Within DD-r2SCAN, P on N's site next to a vacancy of Ga in wurtzite GaN (P63mc) (net spin 1 μB at charge -2 and 0 μB at charge -3) (remark: the same atoms are lower as another defect) is found to have a transition level ε(3-/2-) measured from the VBM of 3.09 eV and a transition level ε(3-/2-) measured down from the CBM of 0.60 eV.